We ran r2SCAN on S on the Si site at the (103)[010] symmetric tilt grain boundary in C11b WSi2 (most stable site, solute coverage of 1 atom per 1.00 nm²) and found that its shortest S-W distance from the solute is 2.49 Å, its shortest S-Si distance from the solute is 2.54 Å, its Bader charge of the S solute is -0.91 e and its Voronoi volume of the S solute is 13.8 Å³.